With PBEsol0, we obtain for Li3CuB4C4 in P2/m (ε_[001] = -1.5%, uniaxial) (remark: doubtful: the step to a band edge, which was taken from another method's bands, may not hold here) a calculated direct band gap of 1.389 eV.